triclinic CsK4BaMg8Ga8(NO)F48·2H2O (space group P1, no. 1) was studied in r2SCAN, where its ΔH_f equals -3.0 eV/atom.
Within r2SCAN+rVV10, orthorhombic Zr2YTe3 (space group Imm2, no. 44) is found to have a ΔH_f of -1.2 eV/atom.
hexagonal GaTi3B8 (space group P6/mmm, no. 191) was studied in r2SCAN, where its ΔH_f equals -0.6 eV/atom.
Within r2SCAN+rVV10, orthorhombic VTi2SiP5 (space group Pmn2_1, no. 31) is found to have a ΔH_f of -0.8 eV/atom.
monoclinic AlMgPO (space group P2, no. 3) was studied in r2SCAN+rVV10, where its ΔH_f equals -1.8 eV/atom.
Within r2SCAN, tetragonal GeIrO4 (space group P-42_1m, no. 113) is found to have a ΔH_f of -1.4 eV/atom.
Within r2SCAN+rVV10, trigonal MnHoPS (space group P-3m1, no. 164) is found to have a ΔH_f of -1.5 eV/atom.
Within r2SCAN, cubic TlLu3C (space group Pm-3m, no. 221) is found to have a ΔH_f of -0.6 eV/atom.
AuCrF7 (space group P21) was studied in r2SCAN+U+rVV10, where its ΔH_f equals -1.9 eV/atom.
Within r2SCAN+rVV10, tetragonal MnCsAs (space group P4/nmm, no. 129) is found to have a ΔH_f of -0.7 eV/atom.
In3WO6 (space group Cm) was studied in r2SCAN, where its ΔH_f equals -1.8 eV/atom.
Within r2SCAN+rVV10, orthorhombic W2InYN6 (space group Pmc2_1, no. 26) is found to have a ΔH_f of -0.8 eV/atom.
tetragonal Fe6Hf3H8 (space group I4_1/a, no. 88) was studied in PBEsol, where its ΔH_f equals -0.2 eV/atom.
Within r2SCAN, monoclinic Zr3C (space group Cm, no. 8) (spin polarisation off) is found to have a ΔH_f of -0.5 eV/atom.
Within r2SCAN, triclinic TiLiHF6 (space group P1, no. 1) is found to have a ΔH_f of -3.1 eV/atom.
hexagonal Ga3Zr5Ac (space group P6/mmm, no. 191) was studied in r2SCAN, where its ΔH_f equals -0.2 eV/atom.
Within r2SCAN+U, monoclinic ScCoNiF7 (space group P2_1/c, no. 14) is found to have a ΔH_f of -3.1 eV/atom.
Within r2SCANh, Be2C (space group P63/mmc) is found to have a ΔH_f of 0.0 eV/atom. Measurements on Be2C (Fm-3m) find a formation enthalpy of -0.405 eV/atom (298 K).
Within r2SCAN, orthorhombic SnMn2Sb (space group Pnma, no. 62) is found to have a ΔH_f of -0.1 eV/atom.
monoclinic Zn4PF5 (space group P2, no. 3) was studied in r2SCAN+rVV10, where its ΔH_f equals -2.0 eV/atom.
cubic Sn3SrSe4 (space group Pm-3m, no. 221) was studied in r2SCAN+rVV10, where its ΔH_f equals -0.9 eV/atom.
Within r2SCAN, tetragonal TiCoN (space group P4/nmm, no. 129) is found to have a ΔH_f of -1.2 eV/atom.
MgZn4Te4Se (space group R3m) was studied in HSE06+D3, where its ΔH_f equals -0.7 eV/atom.
Ba2Ag4O3 (space group Immm) was studied in r2SCAN, where its ΔH_f equals -1.3 eV/atom.
monoclinic V2SiO6 (space group P2_1/c, no. 14) was studied in r2SCAN+U, where its ΔH_f equals -2.6 eV/atom.
trigonal MoAu2Pd2Te5 (space group P-3, no. 147) was studied in r2SCAN+rVV10, where its ΔH_f equals -0.2 eV/atom.
Within r2SCAN, hexagonal Sc6Si (space group P6_3/mmc, no. 194) is found to have a ΔH_f of -0.2 eV/atom.
Within r2SCAN+rVV10, EuNi3N3 (space group R-3) is found to have a ΔH_f of -0.3 eV/atom.
Within r2SCAN+rVV10, tetragonal Sn2ZrO4 (space group P4/nmm, no. 129) is found to have a ΔH_f of -2.4 eV/atom.
Within r2SCAN+U, monoclinic La2NiO5 (space group Cc, no. 9) is found to have a ΔH_f of -2.7 eV/atom.
YTaN (space group P4/nmm) was studied in r2SCAN, where its ΔH_f equals -1.3 eV/atom.
SbO(AsO4) (space group P212121) was studied in r2SCAN, where its ΔH_f equals -1.4 eV/atom.